Q: What does HSE06 ΔSCF on r2SCAN geometries give for an O atom (neighbours Ga at 1.90 Å (which has 5 O), In at 2.09 Å (6 O), In at 2.10 Å (5 O); 2.55 Å from the defect) at an O vacancy (charge +2; the missing O was bonded to 2 In and 1 Zn; nearest metals Zn at 2.1 Å, In at 2.2 Å, In at 2.4 Å, Ga at 3.1 Å and Ga at 3.4 Å) in InGaZnO4 in the amorphous state (remark: not checked against measurements; a learned potential made the glass; without the cell's charged background, about 0.2 eV higher per unit of positive charge)?
A: The core-level O 1s binding-energy shift (relative to its element's mean in the defect-free film) is -0.10 eV.

Task: estimate the rev-vdW-DF2//r2SCAN+rVV10 result for the removal of one surface atom as H2O(g) on hydroxylated m-HfO2(-111) (2.3 nm⁻² terminal OH, 2.3 nm⁻² bridging OH) with 1.5 nm⁻² adsorbed HF (1.31 nm² cell) (remark: not checked against measurements; an upper bound).
Answer: removal energy (at the easiest site found, with any ligands taken from the surface) 1.14 eV

Task: estimate the r2SCAN result for an O atom (bonded to 4 In; 3.39 Å from the defect) at an O vacancy (charge 0; the missing O was bonded to 3 In and 1 Zn; nearest metals In at 1.7 Å, In at 2.1 Å, Zn at 2.4 Å, In at 2.7 Å and Zn at 3.1 Å) in non-crystalline In–Ga–Zn oxide with [In]:[Ga]:[Zn] = 4:2:3 (remark: not checked against measurements; a learned potential made the glass; it may ionize in a larger cell; with the core hole its sign may differ).
Answer: initial-state O 1s binding-energy shift (relative to its element's mean in the defect-free film) 0.62 eV and initial-state O 1s binding-energy shift (relative to the same atom without the defect) 0.02 eV

Task: estimate the r2SCAN on HSE06 geometries result for the P_{Si}-H_{i} associate in α-quartz silicon dioxide (space group P3_221, No. 154) (charge +1, spin 1/2, about C1 symmetry) (remark: this charge is never the stable one).
Answer: net spin on all the H atoms 0.00 electrons, net spin on all the O atoms 0.40 electrons, net spin on all the P atoms 0.60 electrons and net spin on all the Si atoms 0.01 electrons

Task: estimate the transition-state theory on optB88-vdW//r2SCAN+rVV10 (no better than guessing on published processes) result for the initial uptake of tricarbonyl(1,3-cyclohexadiene)ruthenium after the inhibitor acetylacetone (enol) (100 Pa; a full layer wherever it stays) on TiN(100) (bare) versus OH-terminated a-SiO2 at 4.1 per nm² (precursor at 10 Pa) (remark: r2SCAN+rVV10 missed its lab check on sticking probabilities; first steps on ideal surfaces, not a film's selectivity; one patch of a glass that a learned potential made; the limits are for a further step that takes 1 s or no time; the slab has a lower form; this approach missed its lab check on selectivity; uptake on SiO2 may be too low; uptake on TiN(100) may be too low).
Answer: lower limit of log10 of the uptake rate on TiN(100) over that on SiO2 (150 °C) -37.6, lower limit of log10 of the uptake rate on TiN(100) over that on SiO2 (250 °C) -30.6, lower limit of log10 of the uptake rate on TiN(100) over that on SiO2 (350 °C) -25.9, upper limit of log10 of the uptake rate on TiN(100) over that on SiO2 (150 °C) -29.1, upper limit of log10 of the uptake rate on TiN(100) over that on SiO2 (250 °C) -22.1 and upper limit of log10 of the uptake rate on TiN(100) over that on SiO2 (350 °C) -19.0

Task: estimate the RPBE//rev-vdW-DF2 result for MoOCl4 adsorbed on Mo(321) (remark: the same calculation in rev-vdW-DF2 missed its lab check on binding energies).
Answer: harmonic free energy of adsorption at 10 Pa (200 °C) -3.26 eV, harmonic free energy of adsorption at 10 Pa (300 °C) -2.99 eV and harmonic free energy of adsorption at 10 Pa (400 °C) -2.71 eV

Task: estimate the transition-state theory on rev-vdW-DF2//r2SCAN+rVV10 result for the reaction Hf(NEtMe)4 → C12H31HfN4* + H* (by C-H scission; Hf(NEtMe)4 = tetrakis(ethylmethylamido)hafnium) at a full inhibitor layer of butanal (bound by butanal → C4H7O* + ½ H2; 3.8 per nm²) on clean ruthenium (0001) surface (1.57 nm² cell, gas at 10 Pa) (remark: not checked against measurements; an unconfirmed saddle; assumes that the H is carried off; the inhibitors move aside, over an unknown barrier; with estimated vibrations).
Answer: log10 of the net rate per site in s⁻¹, ignoring competing reactions (150 °C) -13.4, log10 of the net rate per site in s⁻¹, ignoring competing reactions (250 °C) -12.1 and log10 of the net rate per site in s⁻¹, ignoring competing reactions (350 °C) -11.3

Q: What does harmonic transition-state theory on r2SCAN+rVV10//rev-vdW-DF2 give for the dissociation of adsorbed CH3NH into adsorbed CH3 and NH on the Si-terminated (112) surface of tetragonal WSi2 (remark: the same calculation in rev-vdW-DF2 missed its lab check on barriers; the surface itself rearranges)?
A: The log10 of the forward rate constant in s⁻¹ (200 °C) is -13.0, the log10 of the forward rate constant in s⁻¹ (300 °C) is -8.5, the log10 of the forward rate constant in s⁻¹ (400 °C) is -5.4 and the log10 of the backward rate constant in s⁻¹ (300 °C, per site at unit coverages) is -15.9.

Q: What does rev-vdW-DF2//r2SCAN+rVV10 give for the reaction O(surface) + F2(g) → 2 F(surface) + 1/2 O2(g) on rearranged form of amorphous Al2O3 with F, after replacing 3.6 O per nm² by 2 F each (1.11 nm² cell) (remark: not checked against measurements; a rebuilt layer, which a real surface needn't reach; one patch of a glass that a learned potential made)?
A: The mean reaction energy (from zero up to this coverage) is -4.39 eV.

Q: What does RPBE//r2SCAN+rVV10 give for 4H-SiC(0001), with one H on each top Si atom, after adsorbing 6.1 H per nm² (0.98 nm² cell) (remark: a rebuilt layer, which a real surface needn't reach; on the hexagonally stacked one of this polytype's two terraces; r2SCAN+rVV10 missed its lab check on level shifts)?
A: The shift of the vacuum level from the unmodified surface (against the potential deep in the slab) is -0.25 eV.

Task: estimate the ωB97X-D3(BJ) result for gaseous PtF4 (name: platinum tetrafluoride).
Answer: zero-point energy 0.240 eV, lowest harmonic wavenumber 139 cm-1 and highest harmonic wavenumber 752 cm-1

Task: estimate the LAK on r2SCAN geometries result for a Ga atom (bonded to 5 O; 2.72 Å from the defect) at an O vacancy holding two H (charge +2; as one H on metal and a hydroxyl; the missing O was bonded to 1 In and 2 Ga; nearest metals Ga at 1.6 Å, In at 2.1 Å, Ga at 2.7 Å, Ga at 3.0 Å and In at 3.2 Å) in In-Ga-O in the amorphous phase (In:Ga at. ratio 1:1) (remark: such values missed their lab check; a learned potential made the glass).
Answer: quadrupole coupling C_Q of ⁷¹Ga -7.6 MHz

Task: estimate the r2SCAN ΔSCF on r2SCAN+rVV10 geometries result for a surface Si atom (bonded to 4 Si, and to Hf of the adsorbate; 1.5 Å below the adsorbate-free surface's top heavy atom) beside the adsorbed product of the step HfCp(NMe2)3 → Hf(C5H5)(NMe2)2* + NMe2* on bare Si(100) in the p(2×2) buckled-dimer reconstruction (coverage 0.85 per nm²) (remark: its lab check passed, but had no case like this; the product may have lower forms).
Answer: core-level Si 2p3/2 binding energy (from the vacuum level of the adsorbate-free surface, calibrated to one measured line) 104.42 eV, core-level Si 2p3/2 binding-energy shift (relative to the substrate's own line) 0.18 eV, initial-state part of the Si 2p3/2 shift (relative to the substrate's own line) 0.22 eV and final-state (screening) part of the Si 2p3/2 shift (relative to the substrate's own line) -0.04 eV

Q: What does TASK on r2SCAN geometries give for 4H-SiC (P63mc) doped with arsenic to 1.3×10²¹ cm⁻³ (2.78% of the carbon sites) (periodic array of neutral dopants, site beside 4 Si (hexagonal), at the undoped r2SCAN lattice, site symmetry 3m, no spin-orbit coupling) (remark: the same calculation in HSE06 missed its lab check; another form is close in energy, and other methods may prefer it)?
A: The Fermi level above the valence band edge is 3.062 eV, the optical effective mass of the electrons is 0.433 m_e and the unscreened plasma energy is 2.07 eV.

Q: What does r2SCAN with half a core hole give for an O atom (neighbours Zn at 1.92 Å (which has 4 O), In at 2.12 Å (5 O), In at 2.14 Å (6 O), In at 2.56 Å (6 O)) in non-crystalline In–Ga–Zn oxide with [In]:[Ga]:[Zn] = 2:1:1 (defect-free, quenched sample 2, 1 eV broadening, energy scale calibrated to ZnO's measured peak) (remark: such values missed their lab check; a learned potential made the glass)?
A: The onset of the O K-edge absorption (where the cross-section reaches 0.25 Mb) is 531.26 eV, the centroid of the O K-edge absorption (over 528 to 548 eV) is 538.44 eV, the peak energy of the O K-edge absorption (1st of 3 peaks) is 533.2 eV, the peak energy of the O K-edge absorption (2nd of 3 peaks) is 535.6 eV and the peak energy of the O K-edge absorption (3rd of 3 peaks) is 538.7 eV.

Q: What does HSE06 give for polar orthorhombic (Pca21) ZrO2 with La on 6.25% of the cation sites and W on 3.12% of the cation sites (stress-free, one quasi-random Zr29La2WO64 cell, single domain, axis 1 the long one and 3 along the polarization as counted from fluorite) (remark: not checked against measurements)?
A: The piezoelectric constant e33 is -1.53 C/m², the piezoelectric constant e31 is -2.48 C/m², the piezoelectric constant e32 is -1.86 C/m², the piezoelectric constant e15 is -0.43 C/m² and the piezoelectric constant e24 is 0.56 C/m².